Sc₃P [Pnma], r2SCAN-optimized geometry with lattice parameters c < a < b by HSE06 + Boltzmann transport with a constant mean free path (remark: the same calculation in r2SCAN missed its lab check; the mean Hall coefficient's sign depends on the scattering that is assumed) → apparent carrier conc. n_Hall at 295 K (from magnitude of avg. R_H) 2.84 ×10²² cm⁻³, μ_Hall/ℓ (T = 295 K, MFP ℓ in nm) 0.285 cm² V⁻¹ s⁻¹
amorphous 2:1:1 indium-gallium-zinc oxide, O atom (bonded to 2 In and 1 Ga; 2.77 Å from the defect) at interstitial H (charge -1; as H on metal; nearest metals In at 1.9 Å, In at 2.0 Å, Ga at 3.2 Å, Ga at 3.3 Å and In at 3.3 Å) by r²SCAN (remark: such values missed their lab check; a learned potential made the glass; usually not the lowest form at this charge; the sign means little, as η is near 1) → C_Q (e²qQ/h) of ¹⁷O -5.50 MHz, asymmetry parameter of the nuclear quadrupole interaction 0.93
amorphous 1:3:2 indium-gallium-zinc oxide, In atom (neighbours O at 2.02, 2.05, 2.07 and 2.08 Å; H at 2.25 Å; nearest metal Zn at 2.88 Å; 2.25 Å from the defect) at interstitial H (charge 0; as H on metal; nearest metals In at 2.2 Å, Ga at 2.7 Å, Ga at 2.9 Å, Zn at 3.0 Å and Zn at 3.0 Å) by HSE06 on r2SCAN geometries (remark: a learned potential made the glass; this form is never the stable one in HSE06) → s-orbital spin population in the atom's PAW sphere -0.012 electrons, l = 1 projected spin population in the atom's PAW augmentation sphere -0.006 electrons, d spin density integrated over the atom's PAW sphere 0.014 electrons
ZrO₂ glass, reaction Zr-O + H2 → Zr-H + H-O of one molecule with one Zr-O bond, transition state for one 2.01 Å Zr–O bond chosen for a low TS energy, attacked Zr bonded to 7 O, leaving O bonded to 2 Zr with a bond angle of 150° by r2SCAN+rVV10 (remark: a learned potential made the glass; other bonds change too; the attacked bond doesn't fully break) → imaginary frequency (rest of the glass fixed) 702 cm^-1, Zr–O distance for the scissile bond (attacked to departing atom) 2.16 Å, Zr–H distance (attacked atom to the molecule's attacking atom) 2.23 Å, distance d(H–H) between the molecule's attacking atom and the atom being transferred 0.95 Å, d(O_leaving–H_transferred) 1.26 Å